First-principles data

Formula & Space group & System & Theory & Remark & Result \\
\hline
SrFI & - & nanosheet & DFT-PBEsol & - & mean in-plane stiffness (2D Young's modulus) 50.16 N/m \\
ThAg2 & P6/mmm & (11-20) surface, 12.0 Å film & DFT-r2SCAN & - & WF 3.72 eV \\
Pd₃PtGe₂Si₂ & Pm & - & DFT-PBE & - & electronic density of states near the Fermi level (within about 0.4 eV) 0.292 states/eV per atom; mixing enthalpy with respect to Pmc21 Pt₂GeSi and Pmc21 Pd₂GeSi -11.12 meV/atom \\
ordered Zr₀.₅Hf₀.₅O₂ & Pmmn & (010) surface plane, 3.5 Å film & DFT-r2SCAN & - & IP 6.42 eV \\
ordered In₀.₅Al₁.₅O₃ & R3 & neutral oxygen monovacancy (3-fold site), 40-atom cell, from the pure elements & DFT-r2SCAN & doubtful: it includes the strain energy of another functional's geometry & E_f 6.77 eV \\
intermetallic Au₃CuSn₄ & C2/m & (100) surface plane, 16.1 Å film & DFT-PBEsol & - & WF 4.60 eV \\
intermetallic Ni₃Fe & Pmmn & (100) surface plane, 6.1 Å film & DFT-PBE & - & WF 5.01 eV \\
In2Ga3AlSb6 & Cm & - & MACE-MPA-0+D3(BJ) (machine-learned potential) & - & mean atomic volume 30.5 A^3/atom \\